Simulation summary

OH⁻-mediated Si–O bond scission in the SiO₂ model cluster Si(OH)F₂-OSiH₃ in water, 6 further explicit waters, etchant at 1 mol/L, associative path by ωB97M-V/SMD//B3LYP-D4 (remark: this method missed its lab check) → electronic energy of the reactant complex relative to the isolated reactants -103.4 kJ/mol, electronic energy of the first saddle point (Si–O bond formation) measured from the separated reactants -68.3 kJ/mol, electronic energy of adduct IM1 with respect to the separated reactants -67.2 kJ/mol, relative electronic energy of TS2 (3 H transfers, separated reactants as zero) -44.8 kJ/mol, INT2 (adduct) electronic energy relative to infinitely separated reactants -138.3 kJ/mol, electronic energy of the third saddle point (Si-O breaking) relative to the separated-reactant limit -70.2 kJ/mol
the aqueous cleavage of the In-O bond of InCl2(H2O)-OIn(OH)2(H2O) (a cluster model of In2O3) by OH⁻, 3 further explicit waters, etchant at 1 mol/L, hydrolysis by ωB97M-V/SMD//B3LYP-D4 (remark: this method missed its lab check; includes the metal's uptake of water; the metal may hold too few waters; forms with a further bridge, which can be much lower, were left out) → electronic energy of the reactant complex relative to the isolated reactants -173.3 kJ/mol, transition-state electronic energy for In–O bond cleavage relative to separated reactants -138.4 kJ/mol, ΔE_elec of the product complex vs. separated reactants -131.1 kJ/mol
Ta–O bond cleavage in TaO(OH)₂-OTaO(OH)₂ (a cluster model of Ta₂O₅) by H₃PO₄ in aqueous solution, no further explicit waters, etchant at 1 mol/L, a path on which the metal first binds the new group by ωB97M-V/SMD//B3LYP-D4 (remark: this method missed its lab check; includes the metal's uptake of water; the metal may hold too few waters; forms with a further bridge, which can be much lower, were left out) → electronic energy of the reactant complex relative to the isolated reactants -68.2 kJ/mol, electronic energy of the first saddle point (Ta–O bond formation) measured from the separated reactants -62.3 kJ/mol, electronic energy of the first intermediate (bond intact, new non-water ligand on the metal) relative to the separated reactants -116.7 kJ/mol, E_el(TS2, Ta–O forming) − E_el(separated reactants) -94.5 kJ/mol, electronic energy of the second intermediate (bond intact, new non-water ligand on the metal) relative to separated reactants -139.6 kJ/mol, electronic energy of the third saddle point (Ta-O breaking) relative to the separated-reactant limit -79.4 kJ/mol
rupture of the Si–N linkage upon H₂PO₄⁻ attack on Si(NHSiH₃)(NH₂)₂–NH₂ (a molecular model of silicon nitride) in aqueous media, 3 further explicit waters, etchant at 1 mol/L, associative path by ωB97M-V/SMD//B3LYP-D4 (remark: this method missed its lab check) → electronic energy of the reactant complex relative to the isolated reactants -47.5 kJ/mol, electronic energy of the first saddle point (Si–O bond formation) measured from the separated reactants -40.9 kJ/mol, electronic energy of INT (adduct) relative to infinitely separated reactants -97.0 kJ/mol, electronic energy of the second transition state (Si–N bond breaking) with respect to the isolated reactants -79.2 kJ/mol, ΔE_elec of the product complex vs. separated reactants -115.1 kJ/mol
aqueous cleavage of the Si-Ge bond of Si(OH)2-Ge on an edge of a ten-atom cage cut from silicon and capped with H, as on a (100) face, with Si elsewhere (a cluster model of SiGe) by HF2⁻, 3 further explicit waters, etchant at 1 mol/L, associative path by ωB97M-V/SMD//B3LYP-D4 (remark: this method missed its lab check) → electronic energy of the reactant complex relative to the isolated reactants -49.8 kJ/mol, electronic energy of the first saddle point (Si–F bond formation) measured from the separated reactants -27.9 kJ/mol, electronic energy of adduct IM1 with respect to the separated reactants -52.4 kJ/mol, electronic energy of the second transition state (Si–Ge bond breaking) with respect to the isolated reactants -50.1 kJ/mol, INT2 electronic energy relative to infinitely separated reactants (bond broken, new substituent on the central atom) -64.4 kJ/mol, TS3 electronic energy (H transfer, vs. free reactants) -29.0 kJ/mol
the aqueous oxidation of the Al-P bond of Al(OH)2(H2O)-PH2 (a cluster model of AlP) by H2O2, 3 further explicit waters, etchant at 1 mol/L, multistep oxidation by ωB97M-V/SMD//B3LYP-D4 (remark: this method missed its lab check; includes the metal's uptake of water; the metal may hold too few waters) → electronic energy of the reactant complex relative to the isolated reactants -73.7 kJ/mol, ΔE_elec(TS1), H transfer, referenced to separated reactants -11.0 kJ/mol, electronic energy of the first intermediate relative to the separated reactants (with the bond whole and no new group other than water on the metal) -78.2 kJ/mol, E_el(TS2, Al–O forming) − E_el(separated reactants) -72.3 kJ/mol, electronic energy of the second intermediate (bond intact, new non-water ligand on the metal) relative to separated reactants -90.8 kJ/mol, third transition-state electronic energy for 2 hydrogen transfers, referenced to infinitely separated reactants -64.0 kJ/mol
aqueous cleavage of the Si-O bond of Si(OH)3-OAs(OH)2 (a cluster model of arsenic-doped oxide) by H3PO4 with H3O⁺, 3 further explicit waters, etchant at 1 mol/L, its parts already together, associative path by ωB97M-V/SMD//B3LYP-D4 (remark: this method missed its lab check; a structure keeps a stray imaginary mode) → electronic energy of the reactant complex relative to the isolated reactants -62.4 kJ/mol
Ti–O bond cleavage in Ti(OH)₂F-OTi(OH)₃ (a cluster model of TiO₂) by HCl in aqueous solution, 3 further explicit waters, etchant at 1 mol/L, its parts already together, a path on which the metal first binds the new group by ωB97M-V/SMD//B3LYP-D4 (remark: this method missed its lab check; includes the metal's uptake of water; the metal may hold too few waters; forms with a further bridge, which can be much lower, were left out) → electronic energy of the reactant complex relative to the isolated reactants -119.1 kJ/mol, electronic energy of the first saddle point (Ti–Cl bond formation) measured from the separated reactants -69.3 kJ/mol, E_el(intermediate) − E_el(separated reactants) with the bond intact and a new non-H2O ligand on the metal -107.9 kJ/mol, electronic energy of the second transition state (Ti–O bond breaking) with respect to the isolated reactants -78.0 kJ/mol, ΔE_elec of the product complex vs. separated reactants -85.5 kJ/mol
wet-chemical Si-H bond oxidation by aqueous H₂SO₅ in a Si(SiH₃)(OH)₂-H cluster representing silicon, 3 further explicit waters, etchant at 1 mol/L, its parts already together, multistep oxidation by ωB97M-V/SMD//B3LYP-D4 (remark: this method missed its lab check) → electronic energy of the reactant complex relative to the isolated reactants -39.4 kJ/mol, ΔE_el(separated reactants → TS1, Si–O formation + H transfer) 15.0 kJ/mol, electronic energy of INT (adduct) relative to infinitely separated reactants -16.8 kJ/mol, electronic energy of the second transition state relative to the separated reactants (H-O forms, Si-H breaks, O-O breaks and 2 H transfers) 49.5 kJ/mol, ΔE_elec of the product complex vs. separated reactants -508.0 kJ/mol
aqueous cleavage of the Ge-O bond of GeH(GeH3)2-OH (a cluster model of germanium) by OH⁻, 3 further explicit waters, etchant at 1 mol/L, associative path by ωB97M-V/SMD//B3LYP-D4 (remark: this method missed its lab check) → electronic energy of the reactant complex relative to the isolated reactants -49.9 kJ/mol, ΔE_el(separated reactants → TS1, Ge–O formation + H transfer) -21.2 kJ/mol, electronic energy of INT (adduct) relative to infinitely separated reactants -38.2 kJ/mol, electronic energy of TS2 (Ge-O bond cleavage and H transfer) relative to the separated reactants -20.1 kJ/mol, ΔE_elec of the product complex vs. separated reactants -49.7 kJ/mol
aqueous F⁻ attack breaking the Si-O bond of Si(CH₂OH)(OH)₂-OSiH₃ (cluster model of a low-k dielectric film or a silane monolayer), 3 further explicit waters, etchant at 1 mol/L, associative path by ωB97M-V/SMD//B3LYP-D4 (remark: this method missed its lab check) → electronic energy of the reactant complex relative to the isolated reactants -64.5 kJ/mol, electronic energy of the first saddle point (Si–F bond formation) measured from the separated reactants -54.3 kJ/mol, electronic energy of INT (adduct) relative to infinitely separated reactants -67.6 kJ/mol, electronic energy of the second transition state (Si–O bond breaking) with respect to the isolated reactants -30.7 kJ/mol, ΔE_elec of the product complex vs. separated reactants -45.6 kJ/mol
H₃PO₄-promoted aqueous hydrolysis of the Si-H bond of the native-oxide-on-silicon model cluster Si(OSiH₃)₂(SiH₃)-H, 3 further explicit waters, etchant at 1 mol/L, associative path by ωB97M-V/SMD//B3LYP-D4 (remark: this method missed its lab check) → electronic energy of the reactant complex relative to the isolated reactants -33.8 kJ/mol, electronic energy of the first transition state (Si–O bond formation with 2 hydrogen transfers) with respect to the isolated reactants 29.8 kJ/mol, electronic energy of INT (adduct) relative to infinitely separated reactants 14.6 kJ/mol, electronic energy of TS2 (Si–H bond cleavage and H transfer) relative to separated reactants 39.7 kJ/mol, ΔE_elec of the product complex vs. separated reactants -100.0 kJ/mol